Calculations on YCuIn (space group P-62m) with r2SCAN yield a crystal density of 7.07 g/cm³, a ΔE vs. competing phases of -34 meV per atom, a cohesive energy (E_coh) of 3.97 eV atom⁻¹ and an electronic density of states at the Fermi level N(EF) of 0.45 per eV per atom.
With r²SCAN+rVV10, we obtain for PdPb2 (space group Fm-3m) a crystal density of 11.49 g/cm³, a ΔE vs. competing phases of 35 meV per atom, a cohesive energy (E_coh) of 3.74 eV atom⁻¹ and an electronic density of states at the Fermi level N(EF) of 0.45 per eV per atom.